[HISS] Zr4TiC5 [I4/mmm]: density of states within about 0.2 eV of the Fermi level = 0.080 states/eV per atom
[HSE06 hybrid DFT] Ag2 Ga1 In2 Sn3 [#21] (remark: doubtful: it relaxed to a cell whose proportions differ from the given one's by over 8%): calculated band gap = 0.00 eV
[HSE06 hybrid DFT] In2 Ti1 V3 [#38]: bulk modulus = 138 GPa
[HSE06 hybrid DFT] PtS [P42/mmc]: calculated widest gap near the Fermi level = 1.707 eV, calculated gap between filled and empty levels = 1.707 eV [measured: optical gap 0.8 eV (tetragonal, B17, polycrystal)]
[SG4] Si2 Ta1 [#153], K atom occupying a Ta lattice site, 1 in 9: density of states within about 0.4 eV of the Fermi level = 0.289 states/eV per atom
[SOGGA11] Ca2 Cu4 Ge4 Y1 [#12], Sr atom occupying a Ca lattice site, 1 in 6: density of states within about 0.4 eV of the Fermi level = 0.419 states/eV per atom
[r2SCAN meta-GGA] Ca2AlF8, (100) film, about 13 Å thick (on the ordered crystal's own axes): density of states within about 0.2 eV of the Fermi level = 0.996 states/eV per atom
[DFT (PBEsol)] Cu1 F4 Na2 [#14], (0 1 0) face, 9.2 Å film: surface energy = 0.46 J/m2
[r2SCAN meta-GGA] Gd2O2Te [I4/mmm], (101) surface, 3.7 Å film: magnetic moment = 2.80 μB/atom
[r2SCAN meta-GGA] Hf5Mn4Fe [P4/mmm], (101) surface, 12.2 Å film: mean distance to the nearest neighbour = 2.727 Å, distance between the film's outermost nuclei = 11.95 Å, shortest distance between two atoms = 2.534 Å
[PET-MAD-S 1.6 (machine-learned potential)] As1 Ba6 Br4 Cl2 Sb1 [#139]: bulk modulus = 25 GPa
[OFR2] Ge1 Pd1 Sc1 [#157], As atom occupying a Ge lattice site (next to 6 Pd and 3 Sc), 1 in 9 (remark: doubtful: it includes the strain energy of another functional's geometry): substitution energy = -0.26 eV
[HISS] In1 Sb1 Te3 [#62], 2D slab, 4 layers: calculated smallest direct gap = 1.418 eV, hole mass (harmonic mean over directions) = 0.393 m_e
[DFT-LDA] Ta3 V1 [#225]: volume = 16.1 Å³/atom
[rMS-RPBEl] Al1 Si1 Y1 [#189] (remark: doubtful: it includes the strain energy of another functional's geometry): formation energy = -0.56 eV/atom
[DFT-LDA] As1 Sc4 Te3 [#139], (1 0 0) face, 11.4 Å film: density of states within about 0.2 eV of the Fermi level = 0.783 states/eV per atom